rev-vdW-DF2 run on reaction Rh(hfac)(CO)2* → Rh(hfac)(CO)* + CO* on Rh(211) precovered with 11.2 B per nm², 1.78 nm² cell, hfac: hexafluoroacetylacetonate finished: Rh-C bond length in the transition state (breaking bond) = 2.69 angstrom, imaginary frequency of the transition state (magnitude, rigid slab) = 118 cm⁻¹, Bader charge on the adsorbate in the transition state (net) = -0.86 e, zero-point energy contribution to the forward activation barrier = -0.01 eV